DFT results

zinc-blende ZnS [F-43m] (-0.8% biaxial strain in the (110) plane) was studied in Stillinger-Weber (force field), where its min. optical phonon freq. at Γ (imag. as negative) equals 474.4 cm-1. KRbIn2As2O [Cm] (+0.75% shear strain between [010] and [100]) was studied in PET-MAD-S 1.6 (machine-learned potential), where its min. optical phonon freq. at Γ (imag. as negative) equals 68.26 cm-1. Within r²SCAN, silver aluminum diselenide [P-4m2] is found to have a min. optical phonon freq. at Γ (imag. as negative) of 47.92 cm-1, an average lattice thermal conductivity at 300 K of 1.757 W m⁻¹ K⁻¹, a lattice thermal conductivity perpendicular to the c axis at 300 K of 2.071 W m⁻¹ K⁻¹, a lattice contribution to the c-axis thermal conductivity at 300 K of 1.128 W m⁻¹ K⁻¹ and a direction-averaged lattice contribution to the thermal conductivity at 300 K with every element isotopically pure of 1.766 W m⁻¹ K⁻¹. Within PET-MAD-S 1.6+D3(BJ) (machine-learned potential), TeAsBr [P3m1] is found to have a min. optical phonon freq. at Γ (imag. as negative) of 70.38 cm-1. Within PET-OMAD-S+D3(BJ) (machine-learned potential), Na2AgP [Cmcm] is found to have a min. optical phonon freq. at Γ (imag. as negative) of 70.12 cm-1, an average lattice thermal conductivity at 300 K of 2.291 W m⁻¹ K⁻¹ and a direction-averaged lattice contribution to the thermal conductivity at 300 K with every element isotopically pure of 2.296 W m⁻¹ K⁻¹. Na2SrGeBr6 [R3] was studied in PBEsol, where its min. optical phonon freq. at Γ (imag. as negative) equals 45.04 cm-1, its average high-frequency dielectric constant equals 3.740, its isotropically averaged refractive index n(λ → ∞) equals 1.934 and its optical birefringence (extraordinary minus ordinary) equals 0.010. Within PET-OMat-S (machine-learned potential), NaMgBiO4 [I-4] (at 20 GPa) is found to have a min. optical phonon freq. at Γ (imag. as negative) of 78.53 cm-1. Ca6SnO8 [Fm-3m] was studied in LDA, where its min. optical phonon freq. at Γ (imag. as negative) equals 135.6 cm-1.